Calculated properties

orthorhombic CN4Si2 (Aea2), ε = +1% along [010], all other strain components zero; DD-RSH-CAM; calculated direct band gap: 7.489 eV
monoclinic C4H10N12O8 (C2/c), 1.5 GPa; HSE06+D3(BJ); calculated direct band gap: 4.518 eV; hole conductivity effective mass (directional harmonic mean): 1.969 mₑ
triclinic As2F12Zn (P-1), 6 GPa; M06-SX; calculated direct band gap: 7.996 eV
orthorhombic Cl6NS2Sb (Immm); DD-RSH-CAM; calculated direct band gap: 4.314 eV
2H-AgAlO2, +2.4% (11-20) biaxial strain, out-of-plane dimension fixed; DD-r2SCANH; calculated direct band gap: 4.030 eV; median energy of optical transitions: 6.825 eV
chalcopyrite CuGaTe2 (I-42d); CAM-B3LYP; calculated direct band gap: 3.567 eV [experimental value: band gap 1.24 eV (chalcopyrite, direct)]
La2Sn2O7 (Fd-3m), +3% uniaxial strain along [110]; HSEsol; calculated direct band gap: 4.150 eV [experimental value: unstrained La2Sn2O7 (pyrochlore, Fd-3m): band gap 4.5 eV]
CdMgS2 (I-42d); DFT (r2SCAN); calculated direct band gap: 2.711 eV
Ca4MgCdP2As2 (Cm); hybrid DFT (HSE06); calculated direct band gap: 2.090 eV
monoclinic N8Si3Sn3 (C2), uniaxial strain ε = +1% along [001]; GW (G₀W₀@r2SCAN); calculated direct band gap: 3.028 eV
triclinic C8H16N2O8S2 (P-1), uniaxial strain ε = -0.5% along [001]; HISS; calculated direct band gap: 5.451 eV
monoclinic C10H4Cl4N2O2 (C2/c), 3 GPa; HSE06+D3(BJ); calculated direct band gap: 3.549 eV